Simulation summary

## 3C-silicon carbide, B at the C position (B_{C}), [defect] = 1×10²⁰ cm⁻³, q = -1, ignoring scattering from mobile carriers
HSE06 (partly with r²SCAN force constants) + T-matrix and Boltzmann transport results
remark: the same calculation in r2SCAN missed its lab check on dopants that give free carriers; the change in the bonds probably reaches beyond the atoms calculated
κ_lat at 300 K with the defects modeled as pure mass disorder: 540 W/m·K

## C in Fd-3m, Bi on C's site, charge +1, no free-carrier scattering
PBEsol (partly with r²SCAN force constants) + T-matrix and Boltzmann transport results
remark: the same calculation in r2SCAN missed its lab check on dopants that give free carriers; rough, as it's largely extrapolated to long waves; from a small supercell, whose images affect the defect strongly
lattice thermal conductivity κ_L (300 K, 1e21 defects/cm³): 78.8 W/m·K

## wurtzite AlN in P63mc, Sn on Al's site, charge -1, no free-carrier scattering, 1e20 defects/cm³
r²SCAN + T-matrix and Boltzmann transport results
remark: this method missed its lab check on dopants that give free carriers; the defect's scattering is probably a little low
in-plane (⊥ c) lattice thermal conductivity at 300 K: 92.8 W/m·K
κ_L ∥ c at 300 K: 98.7 W/m·K

## indium gallium zinc oxide in R3m, Hf at the Ga position (Hf_{Ga}), orientationally averaged, ordered configuration, 1×10²⁰ cm⁻³ defects in the +1 charge state, without scattering by free carriers
PBEsol (partly with r²SCAN force constants) + T-matrix and Boltzmann transport results
remark: the same calculation in r2SCAN missed its lab check on dopants that give free carriers; the defect's scattering is probably a little low; the real, disordered material conducts heat much less well
LTC at 300 K with a 20 nm boundary MFP: 4.89 W/m·K
LTC at 300 K with a 100 nm boundary MFP: 8.31 W/m·K
LTC at 300 K with a 1000 nm boundary MFP: 13.8 W/m·K

## alpha-aluminum oxide in R-3c, Ta at the Al position (Ta_{Al}), defect charge +2, conc. 1E20 cm-3, w/o free-carrier scattering, directional avg.
HSE06 (partly with r²SCAN force constants) + T-matrix and Boltzmann transport results
remark: the same calculation in r2SCAN missed its lab check on dopants that give free carriers; the defect's scattering is probably a little low; may not be converged in the phonon mesh
LTC at 300 K with a 20 nm boundary MFP: 10.2 W/m·K
LTC at 300 K with a 100 nm boundary MFP: 14.9 W/m·K
LTC at 300 K with a 1000 nm boundary MFP: 20.3 W/m·K

## BN in F-43m, interstitial As, charge -1, no free-carrier scattering, 1e20 defects/cm³
r²SCAN + T-matrix and Boltzmann transport results
remark: this method missed its lab check on dopants that give free carriers; the defect's scattering is probably a little low
LTC at 300 K with a 20 nm boundary MFP: 47.8 W/m·K
LTC at 300 K with a 100 nm boundary MFP: 97.9 W/m·K
LTC at 300 K with a 1000 nm boundary MFP: 155 W/m·K